First-principles data

Crystal	Symmetry	Case	Method	Work function [eV]
Fe3VScLu	Cmc21	(130) face	r2SCAN	3.44
CrVNb2As4	P2/m	(11-2) face	r2SCAN	4.46
Mn3Zr2Ge	P63/mmc	(10-11) face	r2SCAN	3.51
hexagonal NiTe	-	(10-11) face, non-spin-polarized	r2SCAN	4.66